Simulation summary

Q: What does r²SCAN on r²SCAN+rVV10 geometries give for one triplet O2 molecule in vitreous Si₄O₅N₂ (at one cell's bottleneck, in a ring of 7 Si, 2 N and 5 O atoms, centred 2.02 Å from the nearest atom of the undisturbed glass, closest contact O to N 2.32 Å) (remark: not checked against measurements; a learned potential made the glass; the search can miss sites where the gas takes an electron or reacts)?
A: The activation energy for permeation, from the gas phase to the top of the easiest path through the glass is 2.32 eV and the activation energy for diffusion, from the most stable site to the top of the easiest path through the glass is 2.30 eV.

Task: estimate the DFT (r2SCAN) result for an additional indium atom in an amorphous SiOCN matrix containing 11% hydrogen (charge state +2, E_F at midgap, averaged over the lowest-energy site of each cell) (remark: not checked against measurements; the glass is a bond-switching model; charge or spin leaves the guest in some cells).
Answer: E_sol (ref. bulk In) 3.72 eV and solution energy relative to a free indium atom 1.32 eV